Simulation summary

Q: What does PBEsol give for Ba2O6ReSr in C2/m?
A: The formation energy is -2.55 eV per atom.

Task: estimate the MACE-MPA-0 (machine-learned potential) result for MoS3SeTa in Cm (remark: doubtful: it includes the strain energy of another functional's geometry).
Answer: formation energy -0.89 eV per atom